1. layered perovskite Sr2MoO4 [I4/mmm], +3.6% shear strain between [110] and [001]: MACE-MPA-0 (machine-learned potential) energy relative to the unstrained cell 2.758 meV/atom, shear stress 1.665 GPa
2. Cu2GeSTe2 [Imm2], +1.5% shear strain between [100] and [010]: PET-OMat-S (machine-learned potential) energy relative to the unstrained cell 0.328 meV/atom, shear stress 0.251 GPa
3. Cs2PoI6 [Fm-3m, cubic], +3% equibiaxial strain in (110): optB88-vdW energy relative to the unstrained cell 6.400 meV/atom, mean in-plane stress, positive in tension 0.677 GPa
4. wolframite InTaO4 [P2/c], -2% uniaxial strain along [100]: DFT-PBEsol energy relative to the unstrained cell 2.138 meV/atom, uniaxial stress, positive in tension -2.641 GPa